Simulation summary

With LDA, we obtain for W2TiRuO8 in P2/m, no. 10 a calculated band gap of 0.0 eV.

Calculations on SnGeSi2O8 in C2 (+1% biaxial strain in the (010) plane) with r²SCAN yield a calculated band gap of 4.1 eV.

With PBE0@PBE, we obtain for a two-dimensional crystal of Pt3TeS2Se3 (+1% in-plane biaxial strain) a calculated band gap of 2.6 eV.

With GW (G0W0@PBE), we obtain for A-type yttrium oxide a calculated band gap of 5.8 eV. Experiment gives Y2O3 (Ia-3) a band gap of 5.6 eV (approximate).

With HSE, we obtain for Sc4Al3N7 in R-3m (-4.5% biaxial strain in the (0001) plane) a calculated band gap of 1.3 eV.

Calculations on Ce2NiZrO6 in Fm-3m, no. 225 with GGA-PBE (remark: doubtful) yield a calculated band gap of 0.0 eV.

With PBEsol0, we obtain for Sc2YAlN4 in P4/mmm, no. 123 a calculated band gap of 1.8 eV.

Calculations on Ti3MoSi3Ge in Pm, no. 6 ((001) in-plane biaxial strain of +2%) with r²SCAN yield a calculated band gap of 0.0 eV.

With GGA-PBE, we obtain for Zr2As3PS12 in Pm (+0.75% shear strain between [001] and [010]) a calculated band gap of 0.9 eV.

With MS2, we obtain for GeBiSb3Se7 in P3m1 (remark: doubtful: the gap is so narrow that the bands may be crossed or inverted) a calculated band gap of 0.1 eV.

With LDA (VWN), we obtain for ordered FeSe0.5Te0.5 in P3m1, no. 156 a calculated band gap of 0.0 eV.

With r²SCAN, we obtain for NaLiCu2Se2 in Immm (+2% biaxial strain in the (001) plane, other dimensions held) a calculated band gap of 1.2 eV.

Calculations on hexagonal boron nitride (uniaxial strain ∥ [11-20]: +3%) with r2SCAN+rVV10 yield a calculated band gap of 4.0 eV. In experiments on unstrained BN (hexagonal, P63/mmc), the band gap is 6.4 eV (approximate).

With GGA-PBE, we obtain for ordered Cd0.5Zn0.5S in P-4m2, no. 115 a calculated band gap of 1.4 eV.

With HSE, we obtain for rock-salt zinc oxide in Fm-3m, no. 225 a calculated band gap of 2.7 eV. When ZnO (wurtzite, P63mc) is measured, the band gap is 3.37 eV.

Calculations on CuGa5Se8 in P-42m, no. 111 ([110] axis strained by -3.6%, remaining dimensions unchanged) with LDA yield a calculated band gap of 0.3 eV.

With r²SCAN, we obtain for CsLaZr2O6 in Amm2, no. 38 a calculated band gap of 3.5 eV.

Calculations on a two-dimensional crystal of ordered W0.5Mo0.5Se2 with GLLB-SC yield a calculated band gap of 2.0 eV.

With GGA-PBE, we obtain for PbZnSSe in P3m1, no. 156 a calculated band gap of 0.9 eV.

With HSE, we obtain for Sc2TaNbO8 in P2, no. 3 (uniaxial strain ∥ [100]: -1.2%) a calculated band gap of 5.3 eV.

Calculations on a two-dimensional crystal of indium(III) chloride with r²SCAN yield a calculated band gap of 4.6 eV.

With PBE0@PBE, we obtain for AlB3N2As2 in Pmm2, no. 25 a calculated band gap of 1.4 eV.

With GW (G0W0@PBE), we obtain for WMoSeTe2S in P3m1, no. 156 ((0001) in-plane biaxial strain of +1.5%, no out-of-plane cell relaxation) (remark: doubtful) a calculated band gap of 0.7 eV.

With PBE0, we obtain for YYbAl2O6 in P-3m1 (+3.6% shear strain between [1-100] and [0001]) (remark: 4f levels left out) a calculated band gap of 6.1 eV.